Simulation summary

1. Ra<sub>2</sub>PaSbO<sub>6</sub> (space group R3): r²SCAN net magnetic moment μ 0.00 μB/atom
2. nickel indium selenide (Ni<sub>3</sub>In<sub>2</sub>Se<sub>2</sub>) (space group R-3m): r²SCAN net magnetic moment μ 0.00 μB/atom
3. HgSb<sub>2</sub>O<sub>6</sub> (space group P-31m): r2SCAN+rVV10 net magnetic moment μ 0.00 μB/atom
4. intermetallic RuRh<sub>2</sub>Zn<sub>5</sub> (space group Pnma): r2SCAN+rVV10 net magnetic moment μ 0.00 μB/atom